| Crystal | Symmetry | Case | Method | Electron work function [eV] |
|---|---|---|---|---|
| Ni2SnTe2 | P63/mmc, no. 194 | two-dimensional crystal, 3 monolayers | TM | 4.89 |